DFT results

WC run on ordered In0.25Al0.5Ga0.25As0.5P0.5 [Pmm2] finished: mean atomic volume = 22.8 Å³/atom
optPBE-vdW run on Bi2SbGaTe6, ultrathin sheet finished: E_vac − E_CBM = 5.09 eV
MACE-MPA-0 (machine-learned potential) run on Mg3La3PdAu2 [P-62m], (10-10) surface, 20.1 Å film finished: surface formation energy = 0.81 J m⁻²
r2SCAN+D4 run on LuOBr (lutetium oxide bromide) [R-3m], ultrathin sheet, thickness of 2 layers finished: CBM effective mass = 0.88 m_0
HSE06 run on Al7P2As3Sb2 [R3m], neutral P_Sb (site 2 of 2), 56-atom simulation cell finished: calculated widest band gap in the vicinity of the Fermi level = 1.029 eV, calculated highest occupied to lowest unoccupied eigenvalue gap = 1.029 eV
r2SCANh run on ordered AgCl0.75Br0.25 [I-42m], Se_Cl (site 2 of 2), substitution level 1/12 finished: calculated widest band gap in the vicinity of the Fermi level = 1.512 eV, calculated highest occupied to lowest unoccupied eigenvalue gap = 0.000 eV
PET-OMat-S (machine-learned potential) run on Ga2B3N5 [Cm], neutral Ga vacancy (site 2 of 2), 30-atom cell, from the pure elements finished: formation enthalpy = 4.69 eV
GAM run on NaZr3O6 [Cm] finished: average DOS within approximately ±0.4 eV of the Fermi level = 0.366 states/eV per atom
r2SCAN run on NiCu11Sn4 [Pmm2], neutral C_i, 32-atom simulation cell finished: maximum atomic displacement in the host lattice = 0.170 Å
r2SCAN run on CaLaAgSi3 [Fmmm], As_Si (site 1 of 2), substitution level 1/12 finished: lattice constant a = 8.352 Å, b = 8.763 Å, c lattice constant = 14.53 Å, average nearest-neighbor distance at the 3-coordinate dopant site = 2.480 Å, relative variation of the volume per atom = 0.328 %
r2SCAN run on Co5Cu2 [C2/m] finished: mean atomic volume = 11.0 Å³/atom
PET-OMat-S (machine-learned potential) run on V6RhCu [Pm-3], Fe_Rh, substitution level 1/4 finished: substitutional energy = 0.62 eV
EV93 run on CsLiCuAgBr4 [C2] finished: CBM effective mass = 0.58 m_0
r2SCAN+D3(BJ)-ATM run on Al2O3 (aluminium oxide) [P2_1/c] finished: formation energy = -3.24 eV per atom [observed: Al2O3 (α, R-3c): formation enthalpy -1675.7 kJ/mol]
TM run on GeBi2Sb2Te7 [P-3m1], neutral V_Sb, 36-atom simulation cell finished: calculated widest band gap in the vicinity of the Fermi level = 0.533 eV, calculated highest occupied to lowest unoccupied eigenvalue gap = 0.000 eV
HSE06 run on Ir2BiAsS2 [P21] finished: mass per unit volume = 11.39 g/cm^3, mean distance to the closest neighbouring atom = 2.404 Å, lattice constant a = 5.969 Å, b = 5.970 Å, c lattice constant = 5.999 Å, β (conventional cell) = 91.85 °